Simulation summary

Compound, Case, Theory, Remark, Result
pristine W(110), "reaction AlMe3 → AlMe2* + Me* (AlMe3 = trimethylaluminium) at a full inhibitor layer of bis(dimethylamino)dimethylsilane (bound by SiMe2(NMe2)2 → SiC4H12N* + C2H6N*; 1.3 per nm²), less one molecule per cell,, 1.48 nm² cell", rev-vdW-DF2//r²SCAN+rVV10, "not checked against measurements; from a constrained structure, not a true saddle", energy of the transition state with respect to the separated reactants -1.68 eV; activation barrier relative to the adsorbed state 0.21 eV
"amorphous SiBCN (hydrogen content 8 at.%, cell composition Si28B24N54C8H10)", "reaction B-C + H2O → B-OH + H-C of one molecule with one B-C bond, lowest found in a search over such bonds", r²SCAN on r²SCAN+rVV10 geometries, "barely checked against measurements; the glass is a bond-switching model; this glass's gap and easiest reactions may be those of defects; probably about 0.2 eV too low, to judge by coupled cluster on molecules; the molecule may have easier ways to react", transition-state energy relative to the gas-phase molecule and pristine glass 0.13 eV
hydrogenated amorphous silicon carbon nitride (SiCN:H) with 21 at.% H (model composition Si46N32C26H28), "reaction Si-H + NH3 → Si-NH2 + H2 of one molecule with one Si-H bond, lowest found in a search over such bonds", rev-vdW-DF2 on r²SCAN+rVV10 geometries, "barely checked against measurements; the glass is a bond-switching model; this glass's gap and easiest reactions may be those of defects; probably about 0.2 eV too low, to judge by coupled cluster on molecules", transition-state energy relative to the gas-phase molecule and pristine glass 0.60 eV
a-SiO2 with an OH site density of 4.1 sites/nm², "reaction [C2H3O2]* + HfI4 → I* + [C2H3O2]HfI3 at a full inhibitor layer of acetic acid (bound by AcOH + OH* → C2H3O2* + H2O; 3.4 per nm²), 1.45 nm² cell", HSE06-D3(BJ)//r²SCAN+rVV10, not checked against measurements; one patch of a glass that a learned potential made; the slab has a lower form, energy of the transition state with respect to the separated reactants 0.36 eV; activation barrier relative to the adsorbed state 2.08 eV; energy change of reaction from isolated reactants to adsorbed products -0.83 eV; ΔE_rxn (separated reactants → separated products) 0.19 eV
pristine Ru(0001), "reaction [C2F3O2]* + Ru(EtCp)2 → EtCp* + [C2F3O2]Ru(EtCp)* (Ru(EtCp)2 = bis(ethylcyclopentadienyl)ruthenium) at a full inhibitor layer of CF3COOH (bound by CF3COOH → C2O2F3* + ½ H2; 6.3 per nm²), less one molecule per cell,, 1.57 nm² cell", r²SCAN+rVV10, "not checked against measurements; from a constrained structure, not a true saddle", energy of the transition state with respect to the separated reactants 4.27 eV; activation barrier relative to the adsorbed state 5.21 eV
bare TiN(100), "reaction [C3H7O]* + Ru(EtCp)2 → EtCp* + [C3H7O]Ru(EtCp) (Ru(EtCp)2 = bis(ethylcyclopentadienyl)ruthenium) at a full inhibitor layer of isopropanol (bound by iPrOH → C3H7O* + ½ H2; 5.0 per nm²), less one molecule per cell,, 1.78 nm² cell", optB88-vdW//r²SCAN+rVV10, "not checked against measurements; from a constrained structure, not a true saddle", energy of the transition state with respect to the separated reactants 4.99 eV; activation barrier relative to the adsorbed state 5.97 eV
a-Si3N4 surface bearing 4.3 NH2 groups and 4.3 NH groups per nm², "reaction [C5HF6O2]* + Hf(NMe2)4 → NMe2* + [C5HF6O2]Hf(NMe2)3 (Hf(NMe2)4 = tetrakis(dimethylamido)hafnium) at a full inhibitor layer of hexafluoroacetylacetone (enol) (bound by Hhfac + NH2* → C5HO2F6* + NH3; 1.7 per nm²), 1.16 nm² cell", HSE06-D3(BJ)//r²SCAN+rVV10, not checked against measurements; its edge-sharing tetrahedra may be unusually reactive; one patch of a glass that a learned potential made; the slab has a lower form, energy of the transition state with respect to the separated reactants 1.79 eV; activation barrier relative to the adsorbed state 2.38 eV; energy change of reaction from isolated reactants to adsorbed products -1.88 eV; ΔE_rxn (separated reactants → separated products) -0.91 eV
a-Al2O3 with an OH site density of 7.2 sites/nm², "reaction O-H* + MoO2Cl2 → O-MoO2Cl* + HCl at a full inhibitor layer of methanesulfonic acid (bound by MeSO3H + OH* → CH3SO3* + H2O; 3.6 per nm²), less one molecule per cell,, 1.11 nm² cell", rev-vdW-DF2//r²SCAN+rVV10, not checked against measurements; one patch of a glass that a learned potential made; the slab has a lower form, energy of the transition state with respect to the separated reactants 0.23 eV; activation barrier relative to the adsorbed state 1.27 eV; ΔE_rxn (separated reactants → separated products) 0.01 eV
hydrogenated amorphous silicon (a-Si:H) containing 10% hydrogen (H12Si108 supercell), "reaction Si-Si + NH3 → Si-NH2 + H-Si of one molecule with one Si-Si bond, lowest found in a search over such bonds", rev-vdW-DF2 on r²SCAN+rVV10 geometries, "barely checked against measurements; a learned potential made the glass; some cells of the glass have a lower form; probably about 0.2 eV too low, to judge by coupled cluster on molecules; the energy may include a settling of the glass", transition-state energy relative to the gas-phase molecule and pristine glass 0.44 eV
a-HfO2 with an OH site density of 6.7 sites/nm², "reaction O-H* + HfCp2Me2 → O-Hf(C5H5)Me2* + CpH (HfCp2Me2 = bis(cyclopentadienyl)dimethylhafnium) at a full inhibitor layer of butanethiol (bound by BuSH + OH* → C4H9S* + H2O; 3.3 per nm²), less one molecule per cell,, 1.19 nm² cell", HSE06-D3(BJ)//r²SCAN+rVV10, not checked against measurements; one patch of a glass that a learned potential made, "energy of the transition state with respect to the separated reactants 0.29 eV; activation barrier relative to the adsorbed state 1.21 eV; shift of the transition-state energy by the inhibitor, inhibited less uninhibited surface, each at its best site 0.43 eV; energy change of reaction from isolated reactants to adsorbed products -0.92 eV; ΔE_rxn (separated reactants → separated products) -0.51 eV"
"OH-terminated disordered RuO2 layer on Ru(0001) at 3.8 OH/nm², modelling native ruthenium oxide", "reaction MoCl5 → MoCl4* + Cl* at a full inhibitor layer of acetic acid (bound by AcOH + OH* → C2H3O2* + H2O; 3.8 per nm²), less one molecule per cell,, 1.57 nm² cell", r²SCAN+rVV10, not checked against measurements; one patch of a glass that a learned potential made; the reference layer relaxed to a lower form, "energy of the transition state with respect to the separated reactants -1.71 eV; activation barrier relative to the adsorbed state 0.27 eV; shift of the transition-state energy by the inhibitor, inhibited less uninhibited surface, each at its best site 0.54 eV; energy change of reaction from isolated reactants to adsorbed products -2.03 eV"
borophosphosilicate glass with three B and two P to 14 Si (modelled as Si28B6P4O75), "reaction P-O + HF → P-F + H-O of one molecule with one P-O bond, at one 1.56 Å bond picked for a low transition state, with the attacked P bonded to 4 O, and the leaving O to 1 P and 1 Si at an angle of 147° to the bond", r²SCAN+rVV10, "barely checked against measurements; the glass is a bond-switching model; other bonds change too; probably about 0.2 eV too low, to judge by coupled cluster on molecules; the highest of 3 saddles; the H passes by way of another atom; a higher saddle may lie on the way", transition-state energy relative to the gas-phase molecule and pristine glass 0.35 eV; activation energy Ea from the lowest-energy pre-reaction state at the bond 0.79 eV
pristine Mo(110), "reaction MoO2(acac)2 → C10H13MoO6* + H* (by C-H scission; MoO2(acac)2 = bis(acetylacetonato)dioxomolybdenum) at a full inhibitor layer of acetylacetone (enol) (bound by Hacac → C5H7O2* + ½ H2; 3.3 per nm²), 1.54 nm² cell", rev-vdW-DF2//r²SCAN+rVV10, not checked against measurements; an unconfirmed saddle, "energy of the transition state with respect to the separated reactants 1.45 eV; activation barrier relative to the adsorbed state 2.22 eV; shift of the transition-state energy by the inhibitor, inhibited less uninhibited surface, each at its best site 7.28 eV"
pristine Cu(111), "reaction HfCp(NMe2)3 → Hf(C5H5)(NMe2)2* + NMe2* (HfCp(NMe2)3 = (cyclopentadienyl)tris(dimethylamido)hafnium) at a full inhibitor layer of 1-hexyne (bound by BuCCH → C6H9* + ½ H2; 6.1 per nm²), 1.48 nm² cell", rev-vdW-DF2//r²SCAN+rVV10, "not checked against measurements; a surface atom is drawn up, over an unknown barrier; from a constrained structure, not a true saddle; its electronic state is in doubt", "energy of the transition state with respect to the separated reactants 3.76 eV; activation barrier relative to the adsorbed state 4.18 eV; shift of the transition-state energy by the inhibitor, inhibited less uninhibited surface, each at its best site 3.95 eV"
OH-terminated a-WO3 (4.1 OH/nm²) as a model for tungsten native oxide, "reaction O-H* + Hf(NMe2)4 → O-Hf(NMe2)3* + HNMe2 (Hf(NMe2)4 = tetrakis(dimethylamido)hafnium) at a full inhibitor layer of trimethoxy(propyl)silane (bound by Si(nPr)(OMe)3 + H* → SiC5H13O2* + CH4O; 2.0 per nm²), less one molecule per cell,, 1.46 nm² cell", optB88-vdW//r²SCAN+rVV10, "not checked against measurements; from a constrained structure, not a true saddle; one patch of a glass that a learned potential made", "energy of the transition state with respect to the separated reactants -0.86 eV; activation barrier relative to the adsorbed state 0.55 eV; shift of the transition-state energy by the inhibitor, inhibited less uninhibited surface, each at its best site 0.59 eV"
bare Pt(111), "reaction Ru(chd)(CO)3 → C9H7O3Ru* + H* (by C-H scission; Ru(chd)(CO)3 = tricarbonyl(1,3-cyclohexadiene)ruthenium), 1.07 nm² cell", optB88-vdW//r²SCAN+rVV10, r2SCAN+rVV10 missed its lab check on barriers; its electronic state is in doubt, energy of the transition state with respect to the separated reactants -1.81 eV